## RbBi2F7 in Cmmm, #65
DFT-r2SCAN results
net magnetic moment μ: 0.0 μ_B/atom

## Heusler CuAuZn2 in Fm-3m
DFT-r2SCAN results
net magnetic moment μ: 0.0 μ_B/atom

## cadmium(II) sulfate in Cmcm, #63
r2SCANh results
net magnetic moment μ: 0.0 μ_B/atom

## Ta3V3IrAu in R3, #146
DFT-r2SCAN results
net magnetic moment μ: 0.1 μ_B/atom